DFT results

Formula & Symmetry & Theory & Remark & Energy of mixing ΔE$_{mix}$ (reference states: MgScNO and MgScNS, both in space group P4/mmm) [meV per atom] \\
\hline
Mg$_2$Sc$_2$N$_2$SO & #139 & HSE06 & doubtful: the cell and its end members may not have kept one structure & 53.21 \\